A surface Mo atom (bonded to 10 Mo, and to N of the adsorbate; 0.1 Å above the adsorbate-free surface's top heavy atom; one of 2 alike) beside reacted Sn(NMe2)4 (split into C4H12N2Sn (on Mo) and 2 × C2H6N (on Mo)) on pristine Mo(110) (coverage 0.89 per nm²) was studied in r2SCAN on r2SCAN+rVV10 geometries (remark: other products may be lower), where its ground-state q_Bader(Mo) equals 0.27 e and its Bader charge of Mo with the core hole (hole charge included) equals -0.19 e.